DFT results

Q: What does PBEsol give for cubic MnRhPtGa in F-43m, cubic (remark: without LO-TO splitting)?
A: The highest-frequency Γ mode without LO–TO splitting is 238 cm^-1.

Task: estimate the PBEsol result for hexagonal Zr4SiC2S in P-6m2, hexagonal.
Answer: K_0 170 GPa

Task: estimate the OFR2 result for tetragonal Ti2HfNbC4 in P4mm, tetragonal.
Answer: average volume per atom 11.0 Å³/atom

Task: estimate the HSE06 result for monoclinic AcCuF6 in C2/m, monoclinic (under 5 GPa pressure).
Answer: calculated energy gap 4.01 eV